DFT results

CaHgBr2 (R-3m) | DFT-r2SCAN (remark: without LO-TO splitting) | highest phonon wavenumber at q = 0 (without LO–TO splitting) 241 cm-1
C1 Hf3 Sn1 (Pm-3m) | optB88-vdW (remark: without LO-TO splitting) | highest phonon wavenumber at q = 0 (without LO–TO splitting) 497 cm-1
Mo3 S2 Se1 Te3 (Cm), at 6 gigapascals | PET-OMAD-S+D3(BJ) (machine-learned potential) (remark: without LO-TO splitting) | highest phonon wavenumber at q = 0 (without LO–TO splitting) 424 cm-1
Au2 Cu1 In2 Pd1 (C2) | DFT-r2SCAN (remark: without LO-TO splitting) | highest phonon wavenumber at q = 0 (without LO–TO splitting) 230 cm-1
FeCo2In4 (I4/mmm) | MACE-MPA-0 (machine-learned potential) (remark: without LO-TO splitting) | highest phonon wavenumber at q = 0 (without LO–TO splitting) 206 cm-1
Cs2SrOsO6 (Fm-3m) | PET-OMat-S (machine-learned potential) (remark: without LO-TO splitting) | highest phonon wavenumber at q = 0 (without LO–TO splitting) 777 cm-1
Be3MgS3Se (P3m1) | BLYP+U (remark: without LO-TO splitting) | highest phonon wavenumber at q = 0 (without LO–TO splitting) 595 cm-1
As2 B2 Ga1 N1 (P3m1), at 3 gigapascals | DFT-r2SCAN (remark: without LO-TO splitting) | highest phonon wavenumber at q = 0 (without LO–TO splitting) 917 cm-1
Pt2Au3 (R-3m), -2% biaxial strain in the (0001) plane | DFT-PBEsol (remark: without LO-TO splitting) | highest phonon wavenumber at q = 0 (without LO–TO splitting) 162 cm-1
ordered RbSrAs0.5Sb0.5 (P4mm) | PET-MAD-S 1.6 (machine-learned potential) (remark: without LO-TO splitting) | highest phonon wavenumber at q = 0 (without LO–TO splitting) 150 cm-1
TaWB (Cmcm) | PET-MAD-S 1.6 (machine-learned potential) (remark: without LO-TO splitting) | highest phonon wavenumber at q = 0 (without LO–TO splitting) 614 cm-1
ZnZrF6 (R-3), +1.6% uniaxial strain along [0001], other dimensions held | DFT-r2SCAN (remark: without LO-TO splitting) | highest phonon wavenumber at q = 0 (without LO–TO splitting) 639 cm-1
ordered Hf0.5Zr0.5TiAs (I4mm), at 2.5 gigapascals | MACE-MPA-0 (machine-learned potential) (remark: without LO-TO splitting) | highest phonon wavenumber at q = 0 (without LO–TO splitting) 311 cm-1
NiAuBi3 (P21/m), +4.5% shear strain between [010] and [001] | DFT-r2SCAN (remark: without LO-TO splitting) | highest phonon wavenumber at q = 0 (without LO–TO splitting) 205 cm-1
Cs1 Lu1 S2 (P6_3/mmc) | WC (remark: without LO-TO splitting) | highest phonon wavenumber at q = 0 (without LO–TO splitting) 290 cm-1
C4 Hf1 Ta2 W1 (Pmm2) | DFT-PBEsol (remark: without LO-TO splitting) | highest phonon wavenumber at q = 0 (without LO–TO splitting) 707 cm-1
K2InBiIBr5 (P1) | DFT-PBEsol (remark: without LO-TO splitting) | highest phonon wavenumber at q = 0 (without LO–TO splitting) 143 cm-1
Bi1 In2 Te1 (R-3m) | PET-OMat-S (machine-learned potential) (remark: without LO-TO splitting) | highest phonon wavenumber at q = 0 (without LO–TO splitting) 100 cm-1
La3 O1 Y1 (Pm-3m) | DFT-HSE06 (remark: without LO-TO splitting) | highest phonon wavenumber at q = 0 (without LO–TO splitting) 262 cm-1
Ba1 Ga2 In2 (I4/mmm) | DFT-r2SCAN (remark: without LO-TO splitting) | highest phonon wavenumber at q = 0 (without LO–TO splitting) 208 cm-1
ordered SnPtS3Te0.5Se0.5 (Cm) | r2SCAN+D3(BJ) (remark: without LO-TO splitting) | highest phonon wavenumber at q = 0 (without LO–TO splitting) 336 cm-1
Ga1 Rh1 Sc1 (P-6m2) | DFT-HSE06 (remark: without LO-TO splitting) | highest phonon wavenumber at q = 0 (without LO–TO splitting) 245 cm-1
ZnAsSe2S (P-1), on the lattice of ZnPSe2S | rVV10 (remark: without LO-TO splitting) | highest phonon wavenumber at q = 0 (without LO–TO splitting) 380 cm-1
S1 Te5 Zn6 (Cm), under biaxial strain of +2% in the (001) plane | r2SCAN+D3(BJ) (remark: without LO-TO splitting) | highest phonon wavenumber at q = 0 (without LO–TO splitting) 264 cm-1